attack of H2SO4(aq) that breaks the Si–N bond of Si(NH2)2(OH)-NHSiH3 (a cluster representing silicon nitride), explicit solvation by 3 extra waters, 1 molar etchant in preassociated form, associative channel by ωB97M-V/C-PCM//B3LYP-D4 (remark: this method missed its lab check; the change with temperature is unreliable; probably overstates the barrier, as another protonated group would leave first; ωB97M-V's Si-N barriers are far below those from measured etch rates) => log10 of the Eyring rate per bond in s⁻¹ (80 °C, 1 mol/L of preassociated etchant) 6.1, log10 of the Eyring rate per bond in s⁻¹ (160 °C, 1 mol/L of preassociated etchant) 7.3
the aqueous cleavage of the Si-O bond of Si(OSiH3)(OH)2-OH (a cluster model of SiO2) by F⁻, 3 further explicit waters, etchant at 1 mol/L, associative path by r2SCAN-D4/SMD//B3LYP-D4 (remark: this method missed its lab check; the change with temperature is unreliable) => log10 of the Eyring rate per bond in s⁻¹ (80 °C, 1 mol/L of etchant) 1.2
neutral In–N bond hydrolysis in In(OH)2(H2O)–NH2 (InN cluster model) in water, hydrolysis in pure water, 3 additional explicit water molecules by r2SCAN-D4/SMD//B3LYP-D4 (remark: this method missed its lab check; the change with temperature is unreliable; the metal has fewer neighbors than in many solids, so may react far more easily than its film; the metal may hold too few waters; ωB97M-V's barriers on metals are below measured ones) => log10 of the Eyring rate per bond in s⁻¹ (80 °C, in pure water) 6.8, log10 of the Eyring rate per bond in s⁻¹ (160 °C, in pure water) 6.8
the aqueous cleavage of the In-Sb bond of In(OH)2(H2O)-SbH2 (a cluster model of InSb) by HCl, 3 further explicit waters, etchant at 1 mol/L, its parts already together, a path on which the metal first binds the new group by ωB97M-V/C-PCM//B3LYP-D4 (remark: this method missed its lab check; the change with temperature is unreliable; the metal has fewer neighbors than in many solids, so may react far more easily than its film; the metal may hold too few waters; ωB97M-V's barriers on metals are below measured ones) => log10 of the Eyring rate per bond in s⁻¹ (80 °C, 1 mol/L of preassociated etchant) -9.9
H2SO4-induced splitting of Hf(OH)3-OHf(OH)3 (HfO2 model cluster) at its Hf–O bond under aqueous conditions, 3 additional explicit water molecules, 1 M preassociated etchant, incoming ligand binds to the metal first by ωB97M-V/C-PCM//B3LYP-D4 (remark: this method missed its lab check; the change with temperature is unreliable; the metal has fewer neighbors than in many solids, so may react far more easily than its film; the metal may hold too few waters; ωB97M-V's barriers on metals are below measured ones; forms with a further bridge, which can be much lower, were left out) => log10 of the Eyring rate per bond in s⁻¹ (80 °C, 1 mol/L of preassociated etchant) 0.5, log10 of the Eyring rate per bond in s⁻¹ (160 °C, 1 mol/L of preassociated etchant) 2.8
aqueous Ge–H oxidation reaction between CH3C(O)OOH and the GeH(GeH3)F-H cluster model of Ge, 3 additional explicit water molecules, 1 M etchant, stepwise oxidation by r2SCAN-D4/SMD//B3LYP-D4 (remark: this method missed its lab check; the change with temperature is unreliable; B3LYP-D4 and ωB97M-V disagree, so the saddle may be misplaced; ωB97M-V's barriers for Ge and SiGe are far above those from measured etch rates) => log10 of the Eyring rate per bond in s⁻¹ (80 °C, 1 mol/L of etchant) 1.7
the aqueous cleavage of the Si-C bond of Si(OH)3-CH3 (a cluster model of a low-k organosilicate) by water (helped by NH3), 3 further explicit waters, etchant at 1 mol/L, associative path by r2SCAN-D4/SMD//B3LYP-D4 (remark: this method missed its lab check; the change with temperature is unreliable) => log10 of the Eyring rate per bond in s⁻¹ (80 °C, 1 mol/L of etchant) -11.3
rupture of the silicon–carbon bond of the low-k organosilicate model compound Si(CH3)3-CH3 by the OH⁻ anion in an aqueous medium, reactants plus 3 explicit H2O, etchant conc. 1 M, direct non-adduct route by LC-ωPBE-D3(BJ)/SMD//B3LYP-D4 (remark: this method missed its lab check; the change with temperature is unreliable; B3LYP-D4 and ωB97M-V disagree, so the saddle may be misplaced) => log10 of the Eyring rate per bond in s⁻¹ (80 °C, 1 mol/L of etchant) -17.0
the aqueous cleavage of the Ge-H bond of Ge(SiH3)3-H (a cluster model of SiGe) by OH⁻, 3 further explicit waters, etchant at 1 mol/L, direct path with no adduct by ωB97M-V/C-PCM//B3LYP-D4 (remark: this method missed its lab check; the change with temperature is unreliable; ωB97M-V's barriers for Ge and SiGe are far above those from measured etch rates) => log10 of the Eyring rate per bond in s⁻¹ (80 °C, 1 mol/L of etchant) -7.4
the aqueous cleavage of the Ge-H bond of GeH(SiH3)(OH)-H (a cluster model of SiGe) by water, 3 further explicit waters, in pure water, direct path with no adduct by LC-ωPBE-D3(BJ)/SMD//B3LYP-D4 (remark: this method missed its lab check; the change with temperature is unreliable; ωB97M-V's barriers for Ge and SiGe are far above those from measured etch rates) => log10 of the Eyring rate per bond in s⁻¹ (80 °C, in pure water) -12.5, log10 of the Eyring rate per bond in s⁻¹ (160 °C, in pure water) -9.3
Si–N bond cleavage by F⁻ in the silicon nitride cluster model Si(NH2)2F-NHSiH3 in aqueous solution, 1 M etchant, 2 more waters treated explicitly, associative channel by PBE0-D3(BJ)/SMD//B3LYP-D4 (remark: this method missed its lab check; the change with temperature is unreliable; ωB97M-V's Si-N barriers are far below those from measured etch rates) => log10 of the Eyring rate per bond in s⁻¹ (80 °C, 1 mol/L of etchant) 0.3
the aqueous cleavage of the Si-N bond of Si(OH)3-NHSiH3 (a cluster model of silicon nitride) by F⁻, no further explicit waters, etchant at 1 mol/L, associative path by LC-ωPBE-D3(BJ)/SMD//B3LYP-D4 (remark: this method missed its lab check; the change with temperature is unreliable; with so few waters the separated reactants lie too high, so the etchant seems too reactive; ωB97M-V's Si-N barriers are far below those from measured etch rates) => log10 of the Eyring rate per bond in s⁻¹ (80 °C, 1 mol/L of etchant) 0.2